DFT results

Compound	Symmetry	Theory	E_f [eV per atom]
triclinic PbHg10TcSe4S8	No. 1	r²SCAN+rVV10	-0.19
Li2CuPSe4	I-4	r²SCAN	-0.67